crystal	system	theory	remark	result
an O vacancy with added NH near the interface of amorphous SiO2 on amorphous InGaZnO4	3.3 Å into the amorphous InGaZnO4 from interface 1	HSE06	one site in one model; a metastable level; the passivant doesn't stay bonded at the defect; includes a wider rearrangement of the stack; an unsure charge correction; its depth differs with its charge; this method missed its lab check	trap energy E_T − E_V for the +6/+5 transition, with respect to the a-InGaZnO4 valence band 1.55 eV; trap energy E_T − E_V for the +5/+4 transition, with respect to the a-InGaZnO4 valence band 1.16 eV
oxygen vacancy with incorporated selenium near the interface between amorphous Al2O3 and the amorphous InGaZnO4 beneath it	0.2 Å into the amorphous InGaZnO4 from interface 1	r²SCAN	one site in one model; a metastable level in HSE06; the glass itself may hold the carrier; the passivant doesn't stay bonded at the defect; includes a wider rearrangement of the stack; its depth differs with its charge; the same calculation in HSE06 missed its lab check	trap energy E_T − E_V for the +5/+4 transition, with respect to the a-InGaZnO4 valence band 0.16 eV
Al_Ga with added F near the a-HfO2/a-InGaZnO4 interface	1.0 Å into the amorphous InGaZnO4 from interface 1	HISS	one site in one model; a metastable level in HSE06; the glass itself may hold the carrier; the passivant doesn't stay bonded at the defect; includes a wider rearrangement of the stack; involves a charge at which the stack's own anions bond to each other; the same calculation in HSE06 missed its lab check	trap energy E_T − E_V for the +1/0 transition, with respect to the a-InGaZnO4 valence band 2.97 eV